Simulation summary

At the r²SCAN level, BaCu2SiSeS3 (space group P1) shows a powder d_eff of 13.1 pm/V, a largest nonlinear optical coefficient d with fundamental and second harmonic polarised in the same direction of 23.4 pm/V and a Miller's delta of 0.121 pm/V. According to r²SCAN, Y3MgAlS7 (space group P63) has a powder d_eff of 4.24 pm/V, a largest nonlinear optical coefficient d with fundamental and second harmonic polarised in the same direction of 10.2 pm/V and a Miller's delta of 0.033 pm/V. At the r²SCAN level, Zn2NCl (space group Pna21) shows a powder d_eff of 3.00 pm/V, a largest nonlinear optical coefficient d with fundamental and second harmonic polarised in the same direction of 6.06 pm/V and a Miller's delta of 0.080 pm/V. According to r²SCAN, stannite copper zinc silicon selenide has a powder d_eff of 26.0 pm/V, a largest nonlinear optical coefficient d with fundamental and second harmonic polarised in the same direction of 35.5 pm/V and a Miller's delta of 0.064 pm/V. At the r²SCAN level, Nb2Si2O8(SO4) (space group Cc) shows a powder d_eff of 0.47 pm/V, a largest nonlinear optical coefficient d with fundamental and second harmonic polarised in the same direction of 0.98 pm/V and a Miller's delta of 0.046 pm/V. According to r²SCAN, KMgPO4·6H2O (space group Pmn21) has a powder d_eff of 0.51 pm/V, a largest nonlinear optical coefficient d with fundamental and second harmonic polarised in the same direction of 0.85 pm/V and a Miller's delta of 0.273 pm/V. According to r²SCAN, Li2SrGeS4 (space group I-42m) has a powder d_eff of 6.04 pm/V, a largest nonlinear optical coefficient d with fundamental and second harmonic polarised in the same direction of 8.26 pm/V and a Miller's delta of 0.136 pm/V. At the r²SCAN level, Mg2ZnSeS2 (space group Cmc21) shows a powder d_eff of 2.09 pm/V, a largest nonlinear optical coefficient d with fundamental and second harmonic polarised in the same direction of 3.54 pm/V and a Miller's delta of 0.051 pm/V. At the r²SCAN level, Al2GeTe4 (space group I-4) shows a powder d_eff of 15.6 pm/V, a largest nonlinear optical coefficient d with fundamental and second harmonic polarised in the same direction of 21.3 pm/V and a Miller's delta of 0.027 pm/V. According to r²SCAN, BaGeSi3O9 (space group P-6c2) has a powder d_eff of 0.36 pm/V, a largest nonlinear optical coefficient d with fundamental and second harmonic polarised in the same direction of 0.53 pm/V and a Miller's delta of 0.063 pm/V. At the r²SCAN level, 2H ε-gallium selenide shows a powder d_eff of 21.0 pm/V, a largest nonlinear optical coefficient d with fundamental and second harmonic polarised in the same direction of 30.5 pm/V and a Miller's delta of 0.105 pm/V. At the r²SCAN level, sodium hexafluorotitanate (Na2TiF6) (space group P321) shows a powder d_eff of 0.01 pm/V, a largest nonlinear optical coefficient d with fundamental and second harmonic polarised in the same direction of 0.02 pm/V and a Miller's delta of 0.010 pm/V. At the r²SCAN level, SrPbGeO4 (space group P212121) shows a powder d_eff of 1.33 pm/V, a largest nonlinear optical coefficient d with fundamental and second harmonic polarised in the same direction of 1.81 pm/V and a Miller's delta of 0.050 pm/V. According to r²SCAN, BaBi2F12 (space group P1) has a powder d_eff of 1.06 pm/V, a largest nonlinear optical coefficient d with fundamental and second harmonic polarised in the same direction of 1.87 pm/V and a Miller's delta of 0.367 pm/V. At the r²SCAN level, SrCa2WN4 (space group Pmn21) shows a powder d_eff of 4.86 pm/V, a largest nonlinear optical coefficient d with fundamental and second harmonic polarised in the same direction of 6.64 pm/V and a Miller's delta of 0.100 pm/V. According to r²SCAN, orthorhombic beryllium silicon nitride has a powder d_eff of 1.11 pm/V, a largest nonlinear optical coefficient d with fundamental and second harmonic polarised in the same direction of 1.36 pm/V and a Miller's delta of 0.032 pm/V.